Simulation summary

Within HSE06, the complex formed by N at an interstitial site and N at an interstitial site in 4H-silicon carbide (4H polytype, charge +1, spin 1/2, about C1 symmetry, nucleus: Si with 2 N at 1.67 to 1.73 Å and 3 C at 1.79 to 2.24 Å, 1.67 Å from the atom with the most spin) (remark: this charge is never the stable one; the isotropic part lacks core polarization) is found to have a ²⁹Si A-tensor principal component of least magnitude of 21.4 MHz, an intermediate-magnitude principal value of the ²⁹Si hyperfine tensor of 23.9 MHz and a ²⁹Si HF tensor principal value Aii (largest in magnitude) of 24.6 MHz.
Within HSE06, the complex formed by a substitutional Ge atom and a substitutional Zn atom in diamond cubic silicon (charge 0, spin 1, about Cs symmetry, nucleus: Si with 4 Si at 2.36 Å, 3.83 Å from the atom with the most spin, mean of 2 alike) (remark: the ground state is unsure; the isotropic part lacks core polarization) is found to have a ²⁹Si A-tensor principal component of least magnitude of -3.87 MHz, an intermediate-magnitude principal value of the ²⁹Si hyperfine tensor of -4.03 MHz and a ²⁹Si HF tensor principal value Aii (largest in magnitude) of -11.3 MHz.
Within HSE06, a nitrogen–silicon divacancy in β-silicon nitride (charge 0, spin 1/2, on the N site with 3 Si at a mean 1.73 Å, about Cs symmetry, nucleus: Si with 4 N at 1.70 to 1.77 Å, 3.41 Å from the atom with the most spin, mean of 2 alike) (remark: the isotropic part lacks core polarization) is found to have a ²⁹Si A-tensor principal component of least magnitude of 1.62 MHz, an intermediate-magnitude principal value of the ²⁹Si hyperfine tensor of 2.66 MHz and a ²⁹Si HF tensor principal value Aii (largest in magnitude) of 2.86 MHz.